Calculated properties

We ran r2SCAN on a neutral germanium-on-magnesium antisite defect in MgY2GeO6 in R-3, no. 148 (simulation box of 40 atoms) and found that its mean outward NN displacement Δr around the defect is 0.082 angstrom and its largest host-atom relaxation distance is 0.532 angstrom.

We ran r2SCAN on a neutral vacant palladium site (site 1 of 3) in Fe2Pd5Au in Pbam, no. 55 (simulation box of 32 atoms) and found that its mean outward NN displacement Δr around the defect is -0.050 angstrom and its largest host-atom relaxation distance is 0.115 angstrom.